Computed values

wurtzite GaN in P63mc, Mn on Ga's site next to P on N's site, in its lowest form at each charge
functional: DD-r²SCAN
remark: not checked against measurements
ΔV_rel (q = +2, EF = EV): 12.7 Å³
ΔV_rel (q = +2, EF = EC): 24.7 Å³
dΔE_f/dε for (001) in-plane biaxial strain (positive in tension), q = +2, εF = 0 at the VBM: -329 meV/%
dE_f/dε (uniaxial stress ∥ [100], tensile ε > 0, q = +2, EF = E_VBM): -111 meV/%

ZnSnO3 glass, reaction Zn-O + H2 → Zn-H + H-O of one molecule with one Zn-O bond, one representative site: d(Zn–O) = 2.06 Å, attacked Zn neighbors 5 O, leaving O neighbors 2 Sn + 2 Zn, ∠Zn–O–X = 104°, 109°, 110° from this bond
functional: rev-vdW-DF2 on r²SCAN+rVV10 geometries
remark: barely checked against measurements; a learned potential made the glass; probably about 0.2 eV too low, to judge by coupled cluster on molecules; the search is unsure in glasses with a metal; reducing the cations instead may be far more favourable; the attacked bond doesn't fully break; a higher saddle may lie on the way
relative TS energy ΔETS (w.r.t. the gas-phase reactant and guest-free glass): 1.64 eV
activation energy relative to the molecule's lowest-energy state next to the bond: 0.74 eV